We ran r2SCAN-D4//ωB97X-D3(BJ) on the gas-phase dissociative electron attachment e⁻ + AgBr → Ag⁻ + Br (remark: not checked against measurements; includes a large, rough spin-orbit shift) and found that its thermochemical threshold at 0 K is 1.62 eV. When the process NiCl(OH)(g) + e⁻ → Ni(OH)(g) + Cl⁺(g) + 2e⁻ is calculated with ωB97M-V//ωB97X-D3(BJ) (remark: not checked against measurements), the thermochemical threshold at 0 K is 17.18 eV. We ran PBE0-D3(BJ)//ωB97X-D3(BJ) on the gas-phase dissociative electron attachment e⁻ + ZnCl(OPh) → Zn(OPh)⁻ + Cl (remark: not checked against measurements) and found that its thermochemical threshold at 0 K is 2.15 eV. When the Lu⁺ + F⁻ ion-pair channel in gas-phase electron–LuF collisions is calculated with CCSD(T)//ωB97X-D3(BJ) (remark: not checked against measurements), the thermochemical threshold at 0 K is 9.24 eV. When the gas-phase dissociative ionization e⁻ + AsOBr → AsBr⁺ + O + 2 e⁻ is calculated with CCSD(T)//ωB97X-D3(BJ) (remark: not checked against measurements), the thermochemical threshold at 0 K is 13.90 eV. When the gas-phase dissociative ionization e⁻ + Ir(OAc)2 → Ir(OAc) + OAc⁺ (rearranged) + 2 e⁻ is calculated with B2GP-PLYP-D3(BJ)//ωB97X-D3(BJ) (remark: not checked against measurements; a ground state's spin is unsure), the thermochemical threshold at 0 K is 12.72 eV. When the gas-phase dissociative electron attachment e⁻ + MoCl4(NCMe) → MoCl3(NCMe) + Cl⁻ (NCMe: acetonitrile) is calculated with ωB97M-V//ωB97X-D3(BJ) (remark: not checked against measurements), the thermochemical threshold at 0 K is -0.23 eV. We ran B2GP-PLYP-D3(BJ)//ωB97X-D3(BJ) on the gas-phase dissociative ionization e⁻ + GaH3(NMe3) → GaH3 + NMe3⁺ + 2 e⁻ (remark: not checked against measurements) and found that its thermochemical threshold at 0 K is 8.84 eV. When the gas-phase dissociative electron attachment e⁻ + FeCpCl(CO)2 → FeCpCl(CO)⁻ + CO is calculated with PBE0-D3(BJ)//ωB97X-D3(BJ) (remark: not checked against measurements; a ground state's spin is unsure), the thermochemical threshold at 0 K is -0.87 eV. We ran r2SCAN-D4//ωB97X-D3(BJ) on the gas-phase dissociative ionization e⁻ + Si(NMe2)2(NEtMe) → Si(NMe2)2 + NEtMe⁺ (rearranged) + 2 e⁻ (remark: not checked against measurements) and found that its thermochemical threshold at 0 K is 7.37 eV. We ran B2GP-PLYP-D3(BJ)//ωB97X-D3(BJ) on the gas-phase dissociative ionization e⁻ + Hhfac → CF3C(OH)CC(O)CF3 + H⁺ + 2 e⁻ (parent molecule: hexafluoroacetylacetone (enol)) (remark: this method's mean absolute error is over its lab check's limit) and found that its thermochemical threshold at 0 K is 18.64 eV. When the gas-phase dissociative electron attachment e⁻ + InCl(NH3) → In(NH3)⁻ (as loosely held pieces) + Cl is calculated with r2SCAN-D4//ωB97X-D3(BJ) (remark: not checked against measurements), the thermochemical threshold at 0 K is 4.28 eV. When the gas-phase dissociative ionization e⁻ + LaMeCl2 → LaMeCl⁺ + Cl + 2 e⁻ is calculated with r2SCAN-D4//ωB97X-D3(BJ) (remark: not checked against measurements), the thermochemical threshold at 0 K is 10.85 eV. We ran ωB97M-V//ωB97X-D3(BJ) on the gas-phase dissociative electron attachment e⁻ + SnCl3(OtBu) → SnCl3 + OtBu⁻ (remark: not checked against measurements) and found that its thermochemical threshold at 0 K is 1.41 eV. We ran ωB97M-V//ωB97X-D3(BJ) on the gas-phase dissociative ionization e⁻ + SiMe2(OH) → SiMe2 + OH⁺ + 2 e⁻ (remark: not checked against measurements) and found that its thermochemical threshold at 0 K is 17.15 eV. We ran PBE0-D3(BJ)//ωB97X-D3(BJ) on the gas-phase dissociative ionization e⁻ + TaClBr → TaCl + Br⁺ + 2 e⁻ (remark: not checked against measurements; includes a large, rough spin-orbit shift; a ground state's spin is unsure) and found that its thermochemical threshold at 0 K is 16.37 eV. We ran B2GP-PLYP-D3(BJ)//ωB97X-D3(BJ) on the gas-phase dissociative electron attachment e⁻ + HfCl(NMe2) → HfCl + NMe2⁻ (remark: not checked against measurements; the spin-orbit correction may lower a closed shell slightly too much; spin-contaminated) and found that its thermochemical threshold at 0 K is 3.78 eV. When the gas-phase ion-pair formation e⁻ + InMeEt → InEt⁺ + CH3⁻ + e⁻ is calculated with ωB97M-V//ωB97X-D3(BJ) (remark: not checked against measurements), the thermochemical threshold at 0 K is 8.08 eV. We ran ωB97M-V//ωB97X-D3(BJ) on the gas-phase dissociative ionization e⁻ + MnMe(CO)4 → Mn(CO)4 + CH3⁺ + 2 e⁻ (remark: not checked against measurements; a ground state's spin is unsure) and found that its thermochemical threshold at 0 K is 12.08 eV. We ran CCSD(T)//ωB97X-D3(BJ) on the gas-phase dissociative electron attachment e⁻ + Al(vinyl) → Al⁻ + C2H3 (remark: not checked against measurements) and found that its thermochemical threshold at 0 K is 2.99 eV. When the SiF3O⁻ + SiF3 channel of dissociative attachment to (SiF3)2O in the gas phase (parent molecule: hexafluorodisiloxane) is calculated with B2GP-PLYP-D3(BJ)//ωB97X-D3(BJ) (remark: not checked against measurements), the thermochemical threshold at 0 K is 2.00 eV. We ran PBE0-D3(BJ)//ωB97X-D3(BJ) on the gas-phase ion-pair formation e⁻ + Zr(CH2Ph)Cl3 → Zr(CH2Ph)Cl2⁺ (rearranged) + Cl⁻ + e⁻ (remark: not checked against measurements) and found that its thermochemical threshold at 0 K is 7.11 eV. When the gas-phase dissociative ionization e⁻ + W(O)Me2 → WMe2 + O⁺ + 2 e⁻ is calculated with ωB97M-V//ωB97X-D3(BJ) (remark: not checked against measurements; a ground state's spin is unsure), the thermochemical threshold at 0 K is 21.41 eV. When the gas-phase dissociative electron attachment e⁻ + AuMe3(PMe3) → AuMe2(PMe3) + CH3⁻ is calculated with PBE0-D3(BJ)//ωB97X-D3(BJ) (remark: not checked against measurements), the thermochemical threshold at 0 K is 2.49 eV. When the gas-phase dissociative ionization e⁻ + Si(OtBu) → Si⁺ + OtBu + 2 e⁻ is calculated with r2SCAN-D4//ωB97X-D3(BJ) (remark: not checked against measurements), the thermochemical threshold at 0 K is 12.75 eV. We ran CCSD(T)//ωB97X-D3(BJ) on the gas-phase ion-pair formation e⁻ + InF3(CO) → InF3⁻ + CO⁺ + e⁻ (remark: not checked against measurements) and found that its thermochemical threshold at 0 K is 12.04 eV. When the gas-phase dissociative ionization e⁻ + Se(NH2)(OiPr) → Se(OiPr)⁺ + NH2 + 2 e⁻ is calculated with B2GP-PLYP-D3(BJ)//ωB97X-D3(BJ) (remark: not checked against measurements), the thermochemical threshold at 0 K is 10.79 eV. When the gas-phase dissociative ionization e⁻ + AlHMeCl → AlHCl + CH3⁺ + 2 e⁻ is calculated with CCSD(T)//ωB97X-D3(BJ) (remark: not checked against measurements), the thermochemical threshold at 0 K is 13.34 eV. When the gas-phase DI channel e⁻ + InH2Cl → 2e⁻ + InH2⁺ + Cl is calculated with CCSD(T)//ωB97X-D3(BJ) (remark: not checked against measurements), the thermochemical threshold at 0 K is 10.87 eV. We ran PBE0-D3(BJ)//ωB97X-D3(BJ) on the gas-phase dissociative electron attachment e⁻ + GeH(OMe)3 → GeH(OMe)2 + OCH3⁻ (remark: not checked against measurements) and found that its thermochemical threshold at 0 K is 2.27 eV. We ran B2GP-PLYP-D3(BJ)//ωB97X-D3(BJ) on the gas-phase dissociative ionization e⁻ + CoH(chd) → CoH⁺ + chd + 2 e⁻ (chd: 1,3-cyclohexadiene) (remark: not checked against measurements; spin-contaminated) and found that its thermochemical threshold at 0 K is 9.33 eV. When the EI fragmentation IrBr + e⁻ → Br⁺ + Ir + 2e⁻ in the gas phase is calculated with PBE0-D3(BJ)//ωB97X-D3(BJ) (remark: not checked against measurements; includes a large, rough spin-orbit shift), the thermochemical threshold at 0 K is 14.78 eV.